{"formula": "W2C", "sg": "P-31m", "case": "In solute, Δμi ≤ 0 and vacancy E_f ≥ 0 as the only bounds on the rich limits, no limits from other compounds", "xc": "optB86b-vdW on r2SCAN geometries", "remark": "the same calculation in r2SCAN missed its lab check; this route is in doubt", "equilibrium activation energy Q for diffusion via W vacancies in the W-rich limit, measured from its lowest-energy site [eV]": 4.41, "Q (V_W mechanism, equilibrium, C-rich, from the most stable site) [eV]": 4.33}